Calculated properties

Formula; Symmetry; System; Method; Remark; Result
rhombohedral CsGeBr3; R3m; holes; HSE06 + SOC; -; "Seebeck coefficient α for a doping density of 1e+18/cm³ at 300 K 248 μV K⁻¹; Seebeck coefficient α for a doping density of 1e+19/cm³ at 300 K 91 μV K⁻¹; Seebeck coefficient α for a doping density of 1e+20/cm³ at 300 K 27 μV K⁻¹"
galena (PbS); Fm-3m; holes; HSE06 + SOC; -; "Seebeck coefficient α for a doping density of 1e+18/cm³ at 300 K 309 μV K⁻¹; Seebeck coefficient α for a doping density of 1e+19/cm³ at 300 K 140 μV K⁻¹; Seebeck coefficient α for a doping density of 1e+20/cm³ at 300 K 51 μV K⁻¹"
La2MgTiO6; P21/c; electrons; r2SCAN + SOC; -; "Seebeck coefficient α for a doping density of 1e+18/cm³ at 300 K -641 μV K⁻¹; Seebeck coefficient α for a doping density of 1e+19/cm³ at 300 K -444 μV K⁻¹; Seebeck coefficient α for a doping density of 1e+20/cm³ at 300 K -258 μV K⁻¹; Seebeck coefficient α for a doping density of 1e+21/cm³ at 300 K -130 μV K⁻¹"
Ba2PSbSn; P21/m; electrons; r2SCAN + SOC; The undoped crystal's own electrons and holes change the coefficient by 10 μV/K or more up to 10¹⁸ per cm³ at 300 K, up to 10¹⁹ at 600 K and up to 10²⁰ at 900 K, and the second set's often at heavier doping and lower temperature too. Those values hang on the gap, and on giving electrons and holes the same relaxation time. r2SCAN usually makes a gap too narrow. HSE06 gives these bands a gap of 0.23 eV; "Seebeck coefficient α for a doping density of 1e+18/cm³ at 300 K -133 μV K⁻¹; Seebeck coefficient α for a doping density of 1e+19/cm³ at 300 K -151 μV K⁻¹; Seebeck coefficient α for a doping density of 1e+20/cm³ at 300 K -49 μV K⁻¹"